CoPd (No. 63) by DFT (r2SCAN) -> ΔE_f 0.03 eV atom⁻¹
tetragonal Y2Ge2O7 by hybrid DFT (HSE06) -> ΔE_f -2.72 eV atom⁻¹
Zr2VW2ReO16 (P-1) by r²SCAN+rVV10 -> ΔE_f -2.60 eV atom⁻¹
Fe3Rh2Al (No. 123) by DFT (r2SCAN) -> ΔE_f -0.50 eV atom⁻¹
Ni4Ga3Ge4 (R3m) by DFT (r2SCAN) -> ΔE_f -0.25 eV atom⁻¹
Li5NiCo3Si3O12 (No. 7) by r²SCAN+U -> ΔE_f -2.28 eV atom⁻¹
Ca2Ru2Al2B (I4/mmm) by DFT-PBEsol -> ΔE_f -0.43 eV atom⁻¹
La6Zr21C26 (Fm-3m) by DFT (r2SCAN) -> ΔE_f -0.66 eV atom⁻¹
willemite (Zn2SiO4) by r²SCAN+rVV10 -> ΔE_f -2.29 eV atom⁻¹; vs measured: formation enthalpy = -1644 kJ/mol
Sr4PdSe3 (Cmcm) by r²SCAN+rVV10 -> ΔE_f -1.91 eV atom⁻¹
Sb3O4F7 (No. 11) by r²SCAN+rVV10 -> ΔE_f -2.05 eV atom⁻¹
ScInS3 (Pnma) by DFT (r2SCAN) -> ΔE_f -1.44 eV atom⁻¹
Pd8Cu7In3 (Cmmm) by vdW-DF-cx -> ΔE_f -0.28 eV atom⁻¹
NiAs-type MgTe (No. 194) by hybrid DFT (HSE06) -> ΔE_f -0.99 eV atom⁻¹; vs measured: MgTe (phase not stated): formation enthalpy = -50 kcal/mol (298 K)
La3AsTe3 (P213) by DFT (r2SCAN) -> ΔE_f -1.84 eV atom⁻¹
TmMg7B16 (No. 191) by DFT-PBEsol -> ΔE_f -0.21 eV atom⁻¹